Calculated properties

Q: What does PBEsol give for AuScBaTe$_{3}$ (Cmcm, orthorhombic)?
A: The lattice constant a is 4.332 Å, the lattice constant b is 14.60 Å, the lattice constant c is 11.04 Å, the density is 7.254 g/cm³, the mean distance to the nearest neighbour is 2.887 Å and the shortest distance between two atoms is 2.715 Å.